reaction Ir(CH2CHCHCH2)Cp(g) + 25/2 H2(g) → Ir(s) + 9 CH4(g) by ωB97M(2) with measured sublimation enthalpies (remark: the same calculation in ωB97M-V missed its lab check) => reaction enthalpy ΔH at T = 298 K -9.42 eV
reaction Ru(dmpd)2(g) + 14 (CH3)2NNH2(g) → Ru(s) + 14 CH3NCH2(g) + 14 HCN(g) + 25 H2(g), dmpd: 2,4-dimethylpentadienyl by ωB97M(2) with measured sublimation enthalpies (remark: the same calculation in ωB97M-V missed its lab check) => reaction enthalpy ΔH at T = 298 K 19.26 eV
reaction MoF6(g) + 7 SiH3Cl(g) → MoSi2(s) + 3/2 SiF4(g) + 7/2 SiCl2(g) + 21/2 H2(g) by CCSD(T) with measured sublimation enthalpies and rev-vdW-DF2's formation energy of the solid => reaction enthalpy ΔH at T = 298 K -6.13 eV
reaction Ni(CH2CHCH2)Cp(g) + SiH3CH3(g) → NiSi(s) + 9/5 CpH(g) + 13/5 H2(g) by ωB97M-V with measured sublimation enthalpies and rev-vdW-DF2's formation energy of the solid (remark: this method missed its lab check) => reaction enthalpy ΔH at T = 298 K -1.14 eV
reaction Ni(iPr-dad)2(g) + 2 SiH4(g) → NiSi2(s) + 4 CH3CN(g) + 4 C2H4(g) + 6 H2(g), iPr-dad: 1,4-diisopropyl-1,4-diazabutadiene by ωB97M(2) with measured sublimation enthalpies and rev-vdW-DF2's formation energy of the solid (remark: the same calculation in ωB97M-V missed its lab check) => reaction enthalpy ΔH at T = 298 K 4.11 eV
reaction Mo((CH3)3CN)2Cl2(g) + 4 (CH3)3CNH2(g) → Mo(s) + 6 HCN(g) + 18 CH3(g) + 2 HCl(g) by CCSD(T) with measured sublimation enthalpies => reaction enthalpy ΔH at T = 298 K 41.93 eV
the reaction RhCp(CO)2(g) + 1/2 H2(g) → Rh(s) + CpH(g) + 2 CO(g) by ωB97M-V with measured sublimation enthalpies (remark: this method missed its lab check) => reaction enthalpy ΔH at T = 298 K 0.26 eV
the reaction Ta(CH3)3Cl2(g) + 9/4 SiH3CH3(g) → TaSi2(s) + 1/4 SiCl2(g) + 21/4 CH4(g) + 3/2 HCl(g) by CCSD(T) with measured sublimation enthalpies and rev-vdW-DF2's formation energy of the solid => reaction enthalpy ΔH at T = 298 K -3.40 eV
reaction Co(iPr-dad)2(g) + 2 SiH2I2(g) → CoSi2(s) + 2 CH3CH(CH3)NCCHNC(CH3)CH3(g) + 4 H2(g) + 4 I(g), iPr-dad: 1,4-diisopropyl-1,4-diazabutadiene by ωB97M-V with measured sublimation enthalpies and rev-vdW-DF2's formation energy of the solid (remark: this method missed its lab check) => reaction enthalpy ΔH at T = 298 K 8.54 eV